Computed values

Calculations on the reaction O-H* + MoCl5 → O-MoCl4* + HCl (first ligand exchange) on hydroxylated α-Al2O3(0001), with 15.3 bridging OH per nm² (1.37 nm² cell) with r2SCAN+rVV10 (remark: not checked against measurements) yield a precursor-state adsorption energy before reaction (negative = bound) of -1.27 eV, a reaction energy ΔE, separated reactants → separated products of -1.19 eV, a reaction energy at the most stable site found, from separated reactants to separated products of -1.25 eV, a ΔE_rxn from the separated reactants to the adsorbed products, prior to desorption of -1.66 eV and an E_des of the gaseous product of 0.47 eV.

Calculations on the reaction AlH2F* → AlHF* + H* on W(110) with optB88-vdW//rev-vdW-DF2 (remark: this method puts whole depositions too far uphill) yield a ΔE of reaction with adsorbates at infinite separation of -0.13 eV.

With RPBE ΔSCF on r2SCAN+rVV10 geometries, we obtain for a surface Ru atom (bonded to 6 Al and 4 Ru, and to F of the adsorbate; level with the adsorbate-free surface's top heavy atom) beside intact adsorbed MoF6 on bare RuAl(110) (coverage 1.00 per nm²) (remark: its lab check passed, but had no case like this; partly dissociated, with a bond stretched by over 18%; at best metastable, as a reacted form is lower) a Ru 3d5/2 core-level shift with respect to the substrate line of -0.05 eV.

Calculations on In-doped monoclinic HfO₂ (P21/c) with In on 12.5% of cation sites and charge-compensating vacancies on 3.12% of O sites (stress-free, one quasi-random Hf28In4O62 cell) with r2SCAN+rVV10 yield a monoclinic angle β of 99.1 deg and a volume per cation of 34.61 Å3.

With rev-vdW-DF2, we obtain for one calcium atom on free-standing monolayer 1H-TaS₂ with one tantalum vacancy (remark: not checked against measurements; leaving the opening costs more) an activation energy for penetration of the sheet from its lowest-energy site of 1.07 eV.

With harmonic transition-state theory on optB88-vdW//rev-vdW-DF2, we obtain for HCO* → CH* + O* on Cu(111) (remark: the same calculation in rev-vdW-DF2 missed its lab check on barriers) a log10 of the forward rate constant in s⁻¹ at 200 °C of -3.9, a log10 of the forward rate constant in s⁻¹ at 300 °C of -1.1, a log10 of the forward rate constant in s⁻¹ at 400 °C of 0.8 and a log10 of the reverse rate constant in s⁻¹ at 300 °C, per site at unit coverages of 5.3.

With HSE06 ΔSCF on r2SCAN+rVV10 geometries, we obtain for a Cl atom (in BCl2; bonded to B, and to Al of the surface) of reacted BCl3 (split into BCl2 (on Al and N) and Cl (on Al)) on clean AlN(101̄0) slab (coverage 1.08 per nm²) (remark: not checked against measurements; other products may be lower) a ΔEB(Cl 2p3/2) relative to B-bonded Cl in BCl₃ gas of -0.65 eV.

Calculations on Al single atom + V_Se(top) in free-standing 1H-WSe₂ monolayer (where it lands from below) with r2SCAN+rVV10 yield an Al Bader charge of 0.91 e, a Hirshfeld magnetic moment of Al of 0.00 Bohr magnetons, a N↑ − N↓ of 1 Bohr magnetons and a minimum Al–Se separation of 2.65 Å.

Calculations on a Ga atom (bonded to 4 O; 3.57 Å from the defect) at an O vacancy (charge +2; the missing O was bonded to 2 In and 1 Ga; nearest metals In at 2.4 Å, In at 2.5 Å, Ga at 3.0 Å, In at 3.2 Å and Ga at 3.4 Å) in amorphous In-Ga mixed oxide with a molar In-to-Ga ratio of 3:1 with LAK on r2SCAN geometries (remark: such values missed their lab check; a learned potential made the glass) yield a ⁷¹Ga quadrupolar coupling constant C_Q of 14.1 MHz.

With harmonic transition-state theory on optB88-vdW//rev-vdW-DF2, we obtain for SiI₃OC(CH₃)(CHC(CH₃)(O))_ad → SiI₂OC(CH₃)(CHC(CH₃)(O))_ad + I_ad on RuSi(110) (CsCl prototype, Ru/Si termination) (remark: the same calculation in rev-vdW-DF2 missed its lab check on barriers; it probably has a faster way to split) a log10 of the reverse rate constant in s⁻¹ at 300 °C, per site at unit coverages of -5.0 and a log10 of the reactive sticking coefficient at 300 °C of 0.0.

Calculations on Er-doped, O-deficient tetragonal HfO₂ (P42/nmc) with Er on 18.8% of cation sites and compensating vacancies on 4.69% of O sites (stress-free, one quasi-random Hf26Er6O61 cell) with HSE (remark: not checked against measurements; the tetragonal cell is distorted, and is tetragonal only on average; the cell is held, and may deform if free; nearer to cubic than to tetragonal) yield a mean electronic dielectric constant of 4.30.

With r2SCAN-D4/SMD//B3LYP-D4, we obtain for hydrolysis of the Ge–Ge bond in the SiGe cluster model GeH(SiH₃)₂-GeH₃ in aqueous solution (3 further explicit waters, in pure water, direct path with no adduct) (remark: this method missed its lab check; in ωB97M-V/SMD it lies below a neighboring minimum, so is no barrier from that side) a ΔG(separated reactants → TS2) at 25 °C (H transfer) of 149.8 kJ/mol.